With HSE06 hybrid DFT, we obtain for an interstitial O atom paired with Ti on the Si site in 4H-SiC [P6$_3$mc, hexagonal] (4H polytype, charge -1, spin 1/2, on the quasi-cubic site of Si, about Cs symmetry, nucleus: Si with 4 C at 1.84 to 1.92 Å, 2.96 Å from the atom with the most spin) (remark: this charge is never the stable one; sensitive to the k-mesh) an atomic spin population (Voronoi partitioning) of 0.062 electrons, a l = 1 component of the spin population in the atom's PAW sphere of 0.004 electrons and an atomic d spin population ρ$_d$ (PAW sphere) of 0.012 electrons.
Calculations on Ti on the Hf site paired with C on the O site in monoclinic HfO$_2$ (charge -1, spin 1/2, on the O site with 4 Hf at a mean 2.20 Å, about C1 symmetry, nucleus: Ti with 6 O at 1.93 to 2.36 Å and 1 C at 1.98 Å, part of the defect, 1.98 Å from the atom with the most spin) with PBEsol on HSE06 geometries (remark: this charge is never the stable one) yield an atomic spin population (Voronoi partitioning) of -0.011 electrons.
Calculations on Se on the N site in beta-Si$_3$N$_4$ [P6$_3$/m, hexagonal] (charge +2, spin 1/2, on the N site with 3 Si at a mean 1.73 Å, about C3h symmetry, nucleus: Si with 3 N at 1.68 to 1.69 Å and 1 Se at 2.25 Å, 2.25 Å from the atom with the most spin, mean of 3 alike) with DD-PBE0 on HSE06 geometries yield an atomic spin population (Voronoi partitioning) of 0.001 electrons.
Calculations on a Pt substitutional in diamond-cubic Ge (at the measured lattice, charge -1, spin 1/2, about Cs symmetry, nucleus: Ge with 1 Pt at 2.37 Å and 3 Ge at 2.40 to 2.49 Å, 2.37 Å from the atom with the most spin) with DD-PBE0 on HSE06 geometries (remark: sensitive to the k-mesh) yield an atomic spin population (Voronoi partitioning) of 0.006 electrons.
With r2SCAN on HSE06 geometries, we obtain for Au on Si's site next to Ga on Si's site in diamond cubic Si [Fd-3m] (charge -1, spin 1/2, about Cs symmetry, nucleus: Si with 3 Si at 2.34 to 2.37 Å and 1 Ga at 2.39 Å, 4.49 Å from the atom with the most spin, mean of 2 alike) an atomic spin population (Voronoi partitioning) of 0.021 electrons.
Calculations on Si on the Zr site paired with Nb on the Zr site in baddeleyite (ZrO$_2$) (charge 0, spin 1/2, about C1 symmetry, nucleus: Si with 4 O at 1.64 to 1.72 Å, part of the defect, 3.8 Å from the atom with the most spin) with DD-PBE0 on HSE06 geometries yield an atomic spin population (Voronoi partitioning) of 0.001 electrons.